DFT results

CuGe12Si17P2 [P1, triclinic], no spin
functional: r2SCAN
calculated energy gap: 0.00 eV

MgSb4Se7 [P-3m1, trigonal]
functional: HSE06
calculated energy gap: 0.50 eV

PdSiSe3 [C2/m]
functional: G0W0 with spin-orbit coupling
calculated energy gap: 2.00 eV

Cu2MoO4 [P-1]
functional: HSE06
calculated energy gap: 1.78 eV

half-Heusler LiMgBi [F-43m]
functional: r2SCAN
calculated energy gap: 1.08 eV
measured: band gap 0.4 eV (antifluorite type)

Ti2CaBaO6 [Amm2, orthorhombic]
functional: G0W0 with spin-orbit coupling
calculated energy gap: 4.08 eV

Ti2PbO5 [Pmmn, orthorhombic]
functional: G0W0 with spin-orbit coupling
calculated energy gap: 4.07 eV

Hg5Tl2Te8 [I-4m2, tetragonal]
functional: HSE06
calculated energy gap: 0.29 eV